Computed values

r2SCAN+rVV10 run on TaCl5 on NH-terminated TiN(111), with 1 ML NH in the next-layer N sites, 1.08 intact molecules per nm² (remark: an idealized termination) finished: net Bader charge on the adsorbate = -0.47 e, work function change on adsorption = 1.45 eV